{"compound": "orthorhombic BiMnO3", "method": "HISS", "net magnetic moment [μB/atom]": 0.8, "experimental value": "BiMnO3 (perovskite): saturation moment per atom = 0.72 μB"}
{"compound": "ScZrS", "space_group": "P4/nmm", "system": "(100) surface, 3.6 Å film", "method": "r2SCAN+SOC", "work function [eV]": 3.2}